HSE06 on r2SCAN geometries gives an O atom (bonded to 3 In and 1 Zn; 2.78 Å from the defect) at an O vacancy holding one H (charge -1; as H on metal; the missing O was bonded to 2 In and 2 Zn; nearest metals Zn at 2.1 Å, In at 2.2 Å, In at 2.3 Å, Zn at 2.3 Å and Ga at 3.4 Å) in InGaZnO$_{4}$ (amorphous, low density, 5.24 g/cm³) (remark: such values missed their lab check; a learned potential made the glass; it may ionize in a larger cell; metals trap two of the electrons, and in HSE06 such forms are almost never as stable as charge +1) a C_Q(¹⁷O) of 2.83 MHz.
LAK on r2SCAN geometries gives an O atom (bonded to 2 Ga and 1 Zn; 3.07 Å from the defect) at interstitial H (charge +1; as a hydroxyl; nearest metals Zn at 2.4 Å, Zn at 2.5 Å, Zn at 2.7 Å, Ga at 3.1 Å and Ga at 3.1 Å) in amorphous 1:2:1 indium-gallium-zinc oxide (remark: such values missed their lab check; a learned potential made the glass) a C_Q(¹⁷O) of 3.92 MHz.